DFT results

Task: estimate the r2SCAN+D3(BJ) result for a neutral Se vacancy (site 5 of 5) in MgSe₅Te₂Zn₆ (R3m) (42 atoms per supercell, pure elements as reference) (remark: doubtful: it includes the strain energy of another functional's geometry).
Answer: E_form 4.34 eV

Q: What does vdW-DF2 give for a substitutional Sb impurity at the S site (site 3 of 3) in Ag₂S₃Si (P2₁/c) (substituted fraction x = 1/12)?
A: The net magnetic moment of the simulation cell (spin only) is 0.982 Bohr magnetons and the max. atomic spin moment ms is 0.169 Bohr magnetons.

Task: estimate the DFT (PBEsol) result for La₃Pd₁₂Ti (P4/mmm).
Answer: D(E) averaged from about 0.4 eV below to about 0.4 eV above EF 0.319 states/eV per atom

Task: estimate the r2SCAN meta-GGA result for a neutral La-on-Ca antisite defect in CaLa₃Se₄ (Pm-3m) (32 atoms/cell).
Answer: average displacement of first-nearest-neighbor atoms away from the defect site 0.081 Å and maximum displacement of a host atom from its unrelaxed position 0.081 Å

Task: estimate the r2SCAN+D3(BJ) result for a two-dimensional crystal of SSe₃SnTi (Pm) (1 ML).
Answer: workfunction 5.99 eV

Task: estimate the SevenNet-0 (machine-learned potential) result for ordered Sr₁.₅Ca₁.₅Sn₅ (C2).
Answer: volume per atom 30.5 A^3/atom

Task: estimate the HSEsol result for the (001) face of RhTi₂ (I4/mmm) (9.7 Å thin film).
Answer: D(E) averaged from about 0.2 eV below to about 0.2 eV above EF 1.016 states/eV per atom

Q: What does r2SCAN+rVV10 give for a substitutional Cr impurity at the Mn site in CFKMnO₃ (P-6c2) (substituted fraction x = 1/6) (remark: not the ground state)?
A: The net magnetic moment of the simulation cell (spin only) is 29 Bohr magnetons and the max. atomic spin moment ms is 4.347 Bohr magnetons.

Task: estimate the HISS result for a neutral N-on-C antisite defect in CHf₄N₃ (C2/m) (48 atoms/cell).
Answer: D(E) averaged from about 0.4 eV below to about 0.4 eV above EF 0.217 states/eV per atom

Task: estimate the BEEF-vdW result for a neutral B interstitial in CuAu2Te4 (C2/m) (28-atom cell, from the pure elements) (remark: doubtful: it includes the strain energy of another functional's geometry).
Answer: E_form 2.67 eV

Task: estimate the r2SCAN+D3(BJ) result for a neutral Se-on-Sn antisite defect (next to 6 Se) in ordered HfSnS₁.₅Se₂.₅ (P3m1) (36 atoms per supercell, pure elements as reference).
Answer: E_form 1.89 eV

Task: estimate the PBEsol+SOC result for the (110) surface of TaCo2Al (Fm-3m) (4.2 Å film).
Answer: workfunction 4.55 eV

Task: estimate the MS0 result for the (110) face of Cd₂PoS (I-42d) (8.9 Å thin film).
Answer: computed bandgap 1.32 eV

Task: estimate the DFT (PBEsol) result for a neutral Te vacancy (3-fold site) in Rb2SnZn2Te4 (P-1) (27-atom cell).
Answer: average displacement of first-nearest-neighbor atoms away from the defect site -0.365 Å and maximum displacement of a host atom from its unrelaxed position 0.619 Å

Q: What does r2SCAN+SOC give for the (001) face of BRh₆Zn₅ (Immm) (6.1 Å thin film)?
A: The surface energy γ is 1.75 J m-2.

Q: What does r2SCAN meta-GGA give for the (10-10) face of N₃Y₂Zr (P-3m1) (5.8 Å thin film)?
A: The D(E) averaged from about 0.2 eV below to about 0.2 eV above EF is 0.319 states/eV per atom.

Q: What does MACE-MPA-0 (machine-learned potential) give for TaMoAs2 (P-3m1)?
A: The elastic stiffness constant C44 is 166.7 GPa, the Poisson's ratio (Hill) is 0.264, the longitudinal wave velocity of the polycrystalline aggregate is 5.448 km s⁻¹, the transverse sound velocity vt of the polycrystalline aggregate is 3.083 km s⁻¹ and the θD^el is 399.8 K.

Q: What does MACE-MPA-0 (machine-learned potential) give for a substitutional Ta impurity at the W site (site 5 of 5) in CuIr₅MoW₅ (Pm) (substituted fraction x = 1/10)?
A: The substitution energy E_sub is -0.59 eV.

Task: estimate the DFT (PBEsol) result for Ni₇Zn₃ (C2/m).
Answer: bulk modulus K 194 GPa

Q: What does DFT (PBEsol) give for a substitutional Ag impurity at the Mg site (site 1 of 3) in ordered Mg₀.₃₇₅Cd₀.₁₂₅Zn₀.₅S (P3m1) (substituted fraction x = 1/9)?
A: The substitution energy E_sub is 3.67 eV.

Task: estimate the r2SCAN meta-GGA result for Ca₆Si₅SnSr₆ (P-6).
Answer: SrCaSn–SrCaSi mixing energy (P-62m endmembers as reference) 5.960 meV/atom

Task: estimate the HSE06 hybrid DFT result for the (11-20) face of AgRh₂Sr₆ (P-31m) (14.7 Å thin film).
Answer: D(E) averaged from about 0.2 eV below to about 0.2 eV above EF 0.608 states/eV per atom

Q: What does PET-OMat-S (machine-learned potential) give for the (110) face of As₂BaCaZn (Cmc2₁) (8.4 Å thin film)?
A: The surface energy γ is 0.69 J m-2.

Q: What does r2SCAN meta-GGA give for V substituting for Pb in beta-PbO2 (P42/mnm) (1 in 8)?
A: The lattice constant a is 4.987 Å, the unit cell dimension c is 3.364 Å, the average distance from the dopant site to its 6 nearest neighbors is 1.961 Å and the change in average atomic volume is -1.696 %.

Q: What does HSE06 hybrid DFT give for Si substituting for Al in LaAg3Al2 (P6/mmm) (1 in 12)?
A: The substitution energy E_sub is 0.51 eV.

Task: estimate the r2SCAN+D4 result for the (100) surface of AgInS2 (Pmn21) (4.1 Å film).
Answer: surface energy γ 0.38 J m-2

Q: What does LAK give for a neutral H vacancy (site 1 of 2) in CaH₄O₆Se (C2/c) (24 atoms per supercell, pure elements as reference) (remark: doubtful: it includes the strain energy of another functional's geometry)?
A: The E_form is 3.21 eV.

Q: What does r2SCAN+SOC give for AgInSrZn₂ (Imm2)?
A: The computed bandgap is 0.00 eV.

Task: estimate the WC result for a two-dimensional crystal of PtSe₄Sn.
Answer: E_vac − E_VBM 5.47 eV

Task: estimate the optB88-vdW result for a substitutional N impurity at the B site (next to 4 Ru) in B₄Ca₂CoRu₃ (P-4m2) (substituted fraction x = 1/16).
Answer: D(E) averaged from about 0.4 eV below to about 0.4 eV above EF 0.466 states/eV per atom

Task: estimate the DFT (PBEsol) result for a thin film exposing the (110) face of ordered In₀.₅Ga₀.₅As (≈8 Å thick, As → Sb substitution at the outermost As sites).
Answer: mean distance to the closest neighbouring atom 2.521 Å, thickness t measured between outermost atomic centres 7.532 Å and nearest-neighbor distance between a substituted site and the rest of the film 2.581 Å

Task: estimate the r2SCAN meta-GGA result for neutral interstitial O in Ge₂Hf₃Pd₄Si₂ (C2/m) (33 atoms/cell).
Answer: maximum displacement of a host atom from its unrelaxed position 0.378 Å